{"formula": "gaseous CH3I", "case": "name: iodomethane", "xc": "ωB97X-D3(BJ)", "C-H distance (center to ligand) [Å]": 1.086, "C-I distance [Å]": 2.121, "H-C-H angle [degrees]": 111, "H-C-I angle [degrees]": 108}
{"formula": "gas-phase dissociative ionization e⁻ + MoMeF3 → MoF3 + CH3⁺ + 2 e⁻", "xc": "r2SCAN-D4//ωB97X-D3(BJ)", "remark": "not checked against measurements", "thermochemical threshold energy at 0 K [eV]": 12.42}
{"formula": "vacuum-separated Hf0.5Zr0.5O2 (011) slab containing 12 cation planes and constructed from the non-centrosymmetric orthorhombic structure (space group Pca2_1)", "case": "polarization along the c axis, alternating Hf/Zr layers, OH⁻ added to the positive side and H⁺ to the negative side, 1 of each per 37 Å² surface cell", "xc": "r2SCAN on r2SCAN+rVV10 geometries", "remark": "not checked against measurements; rough, as the bare film leaves this phase", "energy change from the bare film (per pair of charges put on the faces, taking up H2O, negative if favorable) [eV]": -1.535}
{"formula": "amorphous Ga2O3 (a-Ga2O3)", "case": "Ga atom (bonded to 5 O; to 4 O without the defect; 3.32 Å from the defect) at an O vacancy (charge 0; the missing O was bonded to 3 Ga; nearest metals Ga at 1.5 Å, Ga at 1.6 Å, Ga at 2.5 Å, Ga at 3.3 Å and Ga at 3.3 Å)", "xc": "LAK on r2SCAN geometries", "remark": "such values missed their lab check; a learned potential made the glass", "quadrupole coupling C_Q of ⁷¹Ga [MHz]": -15.6}
{"formula": "monoclinic HfO2", "sg": "P21/c", "case": "N on O's site, on the O site with 3 Hf neighbours at a mean 2.08 Å, net spin 1 μB at charge 0 and 0 μB at charge -1, in a metastable form at charge -1", "xc": "DFT-HSE06", "remark": "one charge is never the lowest (negative U); such energies were too low in their lab check", "vertical emission energy if radiative (electron capture at charge 0) [eV]": 2.38, "vertical photoionization energy (electron release from charge -1) [eV]": 4.72}
{"formula": "Ru(0001) (clean surface)", "case": "(2,4-dimethylpentadienyl)(ethylcyclopentadienyl)ruthenium adsorbed on a full inhibitor layer of butanal (bound by butanal → C4H7O* + ½ H2; 3.8 per nm²), less one molecule per cell,, supercell area of 1.57 nm²", "xc": "transition-state theory on r2SCAN+rVV10", "remark": "not checked against measurements; with estimated vibrations", "Arrhenius activation energy of molecular desorption (250 °C) [eV]": 0.64, "log10 of the prefactor of molecular desorption in s⁻¹ (250 °C)": 18.9, "log10 of the rate constant of molecular desorption in s⁻¹ (150 °C)": 11.2, "log10 of the rate constant of molecular desorption in s⁻¹ (250 °C)": 12.7}
{"formula": "monoclinic IGZO", "sg": "P2/m", "case": "oxygen interstitial, Ga and Zn ordered in rows, charge -1, spin 1/2, about Cs symmetry, nucleus: O with 1 Ga at 1.96 Å and 3 In at 2.12 to 2.34 Å, 4.45 Å from the atom with the most spin", "xc": "r2SCAN on HSE06 geometries", "remark": "this charge is never the stable one; the state is in doubt; in a test radical the isotropic part was over 25% off the all-electron value", "isotropic ¹⁷O hyperfine coupling a [MHz]": -30.6, "axial ¹⁷O hyperfine coupling b (A∥ = a + 2b) [MHz]": -12.4}
{"formula": "amorphous SiO2 with 4.1 OH per nm²", "case": "Al atom (bonded to 2 C and Cl, and to O of the surface) of intact adsorbed AlMe2Cl, coverage 0.69 per nm²", "xc": "PBEsol ΔSCF on r2SCAN+rVV10 geometries", "remark": "not checked against measurements; one small patch, and a learned potential made the glass; the surface is metastable, as it has a lower form", "core-level Al 2p3/2 binding-energy shift (relative to Al bonded to 2 C and Cl in gaseous AlMe2Cl) [eV]": -1.65}
{"formula": "gas-phase negative ion formation via e⁻ + CF2BrI → CF2I + Br⁻", "xc": "CCSD(T)//ωB97X-D3(BJ)", "remark": "not checked against measurements", "thermochemical threshold energy at 0 K [eV]": -0.59}
{"formula": "single interstitial Si atom in a-Ta4N5", "case": "relaxed from the largest voids, site-averaged", "xc": "DFT-r2SCAN", "remark": "this method missed its lab check; a learned potential made the glass; the glass settled further at some sites; single hops understate the barrier to diffusion", "barrier of the easiest single hop [eV]": 1.17, "solution energy at the easiest hop's saddle (against bulk Si) [eV]": 1.72}
{"formula": "aqueous cleavage of the Si-O bond of SiF2-O in the ring SiF2O(SiH2O)4 (a cluster model of SiO2) by HF", "case": "associative alternative to the lowest reaction path identified, at 1 M etchant with 3 more explicit waters", "xc": "r2SCAN-D4/SMD//B3LYP-D4", "remark": "this method missed its lab check", "Gibbs energy barrier at 25 °C (largest rise from the reactants or any minimum reached first) [kJ/mol]": 43.9}
{"formula": "amorphous gallium zinc oxide with an atomic Ga:Zn ratio of 5:1", "case": "O atom (neighbours Ga at 1.84 Å (which has 3 O), Ga at 1.85 Å (4 O), Zn at 2.05 Å (5 O); 3.24 Å from the defect) at an O vacancy (charge +1; the missing O was bonded to 2 Ga and 1 Zn; nearest metals Ga at 1.8 Å, Zn at 2.0 Å, Ga at 2.7 Å, Ga at 3.2 Å and Ga at 3.7 Å)", "xc": "LAK on r2SCAN geometries", "remark": "a learned potential made the glass; this form is never the stable one in HSE06", "net s spin on the atom (in its PAW sphere) [electrons]": 0.004, "net p spin on the atom (in its PAW sphere) [electrons]": 0.045}
{"formula": "clean NiAl(110)", "case": "surface Al atom (bonded to 6 Ni and 4 Al, and to C of the adsorbate; level with the adsorbate-free surface's top heavy atom) beside reacted InMe3 (split into C2H6In (on Al and Ni) and CH3 (on Al and Ni)), coverage 1.08 × 10¹⁴ cm⁻²", "xc": "r2SCAN on r2SCAN+rVV10 geometries", "remark": "other products may be lower", "Bader charge of Al (ground state) [e]": 1.79, "Bader charge of Al (with the core hole, counting its charge) [e]": 0.30}
{"formula": "P21/c monoclinic Hf0.5Zr0.5O2 with 12.5% Al and 6.25% Ti cation-site substitution and 3.12% compensating O-site vacancies", "case": "stress-free, Hf13Zr13Al4Ti2O62 SQS supercell, one configuration", "xc": "DFT-r2SCAN", "remark": "not checked against measurements; a more distorted form of the stress-free polar phase is lower", "energy relative to the polar Pca21 phase [meV per formula unit]": -64.0}
{"formula": "SiMe3(NMe2) adsorbed on bare TiN(100)", "case": "molecular adsorption, coverage 0.86 nm⁻²", "xc": "RPA@PBEsol//r2SCAN+rVV10", "remark": "not checked against measurements", "adsorption energy (negative if bound) [eV]": -0.91}
{"formula": "cubic zinc selenide", "case": "tungsten replacing zinc", "xc": "r2SCAN with HSE06 band edges", "remark": "such peaks were too low in GaN", "emission peak if radiative (hole capture at charge +1) [eV]": 0.83}
{"formula": "Mo at the Σ5 (310)[001] symmetric tilt grain boundary of Rh (fcc)", "case": "Rh-site substitution, solute areal density 1.09 nm⁻²", "xc": "DFT-r2SCAN", "shortest Mo-Rh distance [Å]": 2.60, "Bader charge of the Mo solute [e]": 1.11, "expansion normal to the boundary, relative to the clean one [Å]": 0.01}
{"formula": "fluorinated α-phase Al2O3(0001) with 15.3 F per square nanometre", "case": "reaction Al* + 3 F* + Hacnac(g) → Al vacancy + AlF2(acnac)(g) + HF(g) (acnac = 4-iminopent-2-en-2-olate) at a top Al atom (originally bonded to 3 O and 3 F), cell area 1.37 nm²", "xc": "RPBE//r2SCAN+rVV10", "remark": "r2SCAN+rVV10 missed its lab check on which materials etch", "overall reaction energy per atom removed [eV]": 1.66}
{"formula": "gas-phase reaction AsH2(NHMe) → AsH + MeNH2", "xc": "ωB97M-V//PBE0-D3(BJ)", "remark": "not checked against measurements; the products need a change of spin", "activation enthalpy at 298 K (one step) [kJ/mol]": 190.5, "Gibbs energy of activation at 298 K and 1 bar (one step) [kJ/mol]": 190, "Gibbs energy of activation at 500 K and 1 bar (one step) [kJ/mol]": 190, "Gibbs energy of activation at 700 K and 1 bar (one step) [kJ/mol]": 191}
{"formula": "gaseous CH2FI", "case": "name: fluoroiodomethane", "xc": "ωB97M-V//ωB97X-D3(BJ)", "C 2p share of the extra electron's orbital in the fragmented anion [%]": 83, "F 2p share of the extra electron's orbital in the fragmented anion [%]": 11, "root-mean-square radius of the extra electron's orbital in the fragmented anion [Å]": 1.1}
{"formula": "the reaction CCHCHC* → CHCHC* + C* on Si-terminated C49-TiSi2(021) (axes a < c < b)", "xc": "r2SCAN+rVV10//rev-vdW-DF2", "remark": "not checked against measurements", "reaction energy (each species adsorbed separately) [eV]": -0.46}
{"formula": "Si3H8 adsorbed on Si-terminated tetragonal MoSi2(112)", "xc": "optB88-vdW//rev-vdW-DF2", "remark": "the same calculation in rev-vdW-DF2 missed its lab check on binding energies", "harmonic free energy of adsorption at 10 Pa (200 °C) [eV]": 0.58, "harmonic free energy of adsorption at 10 Pa (300 °C) [eV]": 0.83, "harmonic free energy of adsorption at 10 Pa (400 °C) [eV]": 1.07}
{"formula": "β-Si3N4(0001) with 6.0 NH2 and 6.0 NH per nm²", "case": "reaction N-TaCl4* + NH3 → N-TaCl3(NH2)* + HCl (co-reactant's ligand exchange; following N-H* + TaCl5 → N-TaCl4* + HCl; the grafted Ta is bonded to one N of the surface; one surface proton has also moved), 1.50 nm² cell", "xc": "HSE06-D3(BJ)//r2SCAN+rVV10", "remark": "not checked against measurements", "adsorption energy before reaction (negative if bound) [eV]": -0.86, "reaction energy (from the separated reactants to the separated products, at the best site found) [eV]": 0.91}
{"formula": "a-InGaZnO (In:Ga:Zn = 2:2:1)", "case": "In atom (bonded to 6 O; 3.36 Å from the defect) at interstitial H (charge -1; as H on metal; nearest metals Ga at 1.6 Å, In at 2.5 Å, Zn at 3.3 Å, Zn at 3.3 Å and In at 3.3 Å)", "xc": "DFT-r2SCAN", "remark": "such values missed their lab check, which had only other elements; a learned potential made the glass; usually not the lowest form at this charge; the sign means little, as η is near 1", "quadrupole coupling C_Q of ¹¹⁵In [MHz]": -264, "field-gradient asymmetry η": 0.97}
{"formula": "amorphous indium gallium oxide with an atomic In:Ga ratio of 1:1", "case": "O atom (bonded to 1 In and 2 Ga; 2.90 Å from the defect) at an O vacancy (charge +2; the missing O was bonded to 2 In and 1 Ga; nearest metals In at 2.1 Å, Ga at 2.5 Å, In at 2.6 Å, In at 3.2 Å and In at 3.3 Å)", "xc": "DFT-r2SCAN", "remark": "such values missed their lab check; a learned potential made the glass; includes a lasting rearrangement of the glass", "quadrupole coupling C_Q of ¹⁷O [MHz]": 5.49, "field-gradient asymmetry η": 0.39}
{"formula": "near-interfacial H_i defect in an a-SiO2/a-InGaZnO4 stack", "case": "within amorphous InGaZnO4, 6.0 Å off interface 2, attached to 1 O in charge state q = +1, to 1 In and 1 Zn in charge state q = -1", "xc": "TASK", "remark": "one site in one model; one charge is only metastable; the glass itself may hold the carrier; not converged with the cell's size; the same calculation in HSE06 missed its lab check", "transition level above valence band of amorphous InGaZnO4 (+1/-1) [eV]": 2.78}
{"formula": "gaseous PtCl2", "case": "name: platinum dichloride", "xc": "ωB97M-V//ωB97X-D3(BJ)", "remark": "the singlet is spin-contaminated, so the true gap is probably about twice this", "electronic energy of the singlet relative to the triplet [eV]": 0.28}
{"formula": "gas-phase DEA channel P(NH2)3 + e⁻ → P(NH2)2 + NH2⁻", "xc": "ωB97M-V//ωB97X-D3(BJ)", "remark": "not checked against measurements", "thermochemical threshold energy at 0 K [eV]": 2.87}
{"formula": "gaseous Cu(vtms)", "case": "name: (vinyltrimethylsilane)copper", "xc": "ωB97M-V//ωB97X-D3(BJ)", "Cu 4s share of the orbital emptied by vertical ionization [%]": 85, "C 2p share of the orbital emptied by vertical ionization [%]": 6, "share of the orbital emptied by vertical ionization that lies outside the free atoms' occupied shells [%]": 7, "root-mean-square radius of the orbital emptied by vertical ionization [Å]": 1.9}
{"formula": "gas-phase reaction [Mg(NEt2)2]2 → 2 Mg(NEt2)2", "xc": "a collision-limit estimate on ωB97M-V//PBE0-D3(BJ)", "remark": "not checked against measurements", "log10 of an upper bound on the high-pressure rate constant in s⁻¹ (200 °C)": -4.1, "log10 of an upper bound on the high-pressure rate constant in s⁻¹ (300 °C)": 0.2, "log10 of an upper bound on the high-pressure rate constant in s⁻¹ (400 °C)": 3.3}
{"formula": "the aqueous cleavage of the Ge-O bond of Ge(OH)3-OSiH3 (a cluster model of SiGe's oxide) by HF with H3O⁺", "case": "3 further explicit waters, etchant at 1 mol/L, its parts already together, associative path", "xc": "r2SCAN-D4/SMD//B3LYP-D4", "remark": "this method missed its lab check; the change with temperature is unreliable", "log10 of the Eyring rate per bond in s⁻¹ (80 °C, 1 mol/L of preassociated etchant)": 6.1}
{"formula": "an isolated pair of neutral Mg and Hg atoms", "case": "lowest electronic state found, head-on collision, by centre-of-mass energy", "xc": "scalar-relativistic r2SCAN", "remark": "not checked against measurements", "distance of closest approach (at 1000 eV) [Å]": 0.560, "distance of closest approach (at 3000 eV) [Å]": 0.3876}